Calculated properties

## Ta2AgF12 in P-1, sheet, 1 layer
DFT (LDA) results
work function Φ: 8.7 eV